Q: What does r²SCAN+rVV10 give for Cs$_2$NaGaP$_2$ in No. 72?
A: The ΔE$_f$ is -0.63 eV/atom.

Task: estimate the r²SCAN+U result for K$_2$CoPdF$_6$ in No. 123.
Answer: ΔE$_f$ -2.40 eV/atom

Task: estimate the DFT (PBE) result for LaZnPO in No. 129.
Answer: ΔE$_f$ -1.89 eV/atom

Task: estimate the DFT (PBEsol) result for Rh$_2$PdSn in No. 225.
Answer: ΔE$_f$ -0.27 eV/atom

Task: estimate the r2SCAN meta-GGA result for Ni$_3$Bi$_2$S$_2$ in No. 166.
Answer: ΔE$_f$ -0.26 eV/atom

Task: estimate the r²SCAN+rVV10 result for ZnAlSbTe in No. 26.
Answer: ΔE$_f$ -0.38 eV/atom

Q: What does r2SCAN meta-GGA give for Nb2In2Pb13S3 in P-6m2?
A: The ΔE$_f$ is -0.30 eV/atom.

In experiments on RbCl (Fm-3m), the formation enthalpy is -435.4 kJ/mol (298 K).
Q: What does r2SCAN meta-GGA give for B1 RbCl?
A: The ΔE$_f$ is -2.23 eV/atom.

Q: What does r2SCAN meta-GGA give for Pd$_2$Au$_2$PbSb$_3$ in No. 44?
A: The ΔE$_f$ is -0.23 eV/atom.

Q: What does r²SCAN+rVV10 give for CuZnI3 in Cm, #8?
A: The ΔE$_f$ is -0.46 eV/atom.

Q: What does DFT (PBE) give for Gd$_2$S$_3$ in No. 115?
A: The ΔE$_f$ is -2.06 eV/atom.

Task: estimate the DFT (PBE) result for Y$_2$Hf$_5$O$_{13}$ in No. 1.
Answer: ΔE$_f$ -3.48 eV/atom

Q: What does r2SCAN meta-GGA give for Ca$_2$MnTaO$_6$ in No. 11?
A: The ΔE$_f$ is -3.03 eV/atom.

Task: estimate the r2SCAN meta-GGA result for Lu$_3$HfN$_4$ in No. 221.
Answer: ΔE$_f$ -2.04 eV/atom

Q: What does r²SCAN+U give for ZnCr$_2$TcO$_6$ in No. 146?
A: The ΔE$_f$ is -2.02 eV/atom.

Task: estimate the r²SCAN+D4 result for CdZn(OH)4 in Pc.
Answer: ΔE$_f$ -1.21 eV/atom

Task: estimate the r²SCAN+rVV10 result for Zr2Te3Cl4 in Cm.
Answer: ΔE$_f$ -1.43 eV/atom

When LiCl (cubic, Fm-3m) is measured, the formation enthalpy is -408.8 kJ/mol (298 K).
Task: estimate the r2SCAN meta-GGA result for LiCl in P63/mmc (no spin).
Answer: ΔE$_f$ -2.01 eV/atom

Q: What does r2SCAN meta-GGA give for half-Heusler HfIrSb?
A: The ΔE$_f$ is -1.04 eV/atom.

Task: estimate the r2SCAN meta-GGA result for Zr$_7$Mn$_2$Te$_2$ in No. 44.
Answer: ΔE$_f$ -0.41 eV/atom

Task: estimate the r2SCAN meta-GGA result for LiRhIrSb in P4/nmm (no spin).
Answer: ΔE$_f$ -0.45 eV/atom

Task: estimate the r2SCAN meta-GGA result for KAuF$_4$ in No. 12.
Answer: ΔE$_f$ -1.95 eV/atom

As measured, BiF3 (phase not stated) has a formation enthalpy of -900 kJ/mol (298 K).
Task: estimate the r2SCAN meta-GGA result for BiF$_3$ in No. 82.
Answer: ΔE$_f$ -2.57 eV/atom

Task: estimate the r²SCAN+rVV10 result for CsKSe in P-62m.
Answer: ΔE$_f$ -1.32 eV/atom

Task: estimate the r²SCAN+rVV10 result for Cs$_3$BP$_2$ in No. 71.
Answer: ΔE$_f$ -0.57 eV/atom

Task: estimate the r2SCAN meta-GGA result for Sm2Mg11Zn3 in P4/mmm.
Answer: ΔE$_f$ -0.09 eV/atom

Q: What does r2SCAN meta-GGA give for Hf$_3$AlN in No. 63?
A: The ΔE$_f$ is -1.05 eV/atom.

Q: What does r2SCAN meta-GGA give for BaAuSb in No. 194?
A: The ΔE$_f$ is -1.08 eV/atom.

Experiment gives RbH2PO4 (I-42d) a formation enthalpy of -1569.7 kJ/mol (298 K).
Q: What does rev-vdW-DF2 give for RbH2PO4 in P1?
A: The ΔE$_f$ is -1.86 eV/atom.

Q: What does r2SCAN meta-GGA give for Ca3AgRuO6 in C2?
A: The ΔE$_f$ is -2.12 eV/atom.

Task: estimate the r²SCAN+rVV10 result for TiOF$_2$ in No. 99.
Answer: ΔE$_f$ -3.50 eV/atom

Q: What does r2SCAN meta-GGA give for CuAl$_2$PN$_4$ in No. 31?
A: The ΔE$_f$ is -1.00 eV/atom.